Q: What does r²SCAN give for a Si-site vacancy complexed with a Cl substitutional on C in 4H-silicon carbide in P6_3mc (hexagonal C site plus cubic (k) Si site, M(q = 0) = 1 μ_B, M(q = -1) = 0 μ_B) (remark: this method missed its lab check)?
A: The trap level Et − Ev (0/-1) is 1.57 eV and the trap depth Ec − Et (0/-1) is 1.04 eV.

Task: estimate the DD-RSH-CAM result for Nb on Al's site in luzonite Ga3AlAs4 in P-43m (an ordered alloy) (remark: less sure for a partly filled d or f shell; a charge may not be stable).
Answer: trap level Et − Ev (+2/+1) 0.00 eV and trap depth Ec − Et (+2/+1) 1.89 eV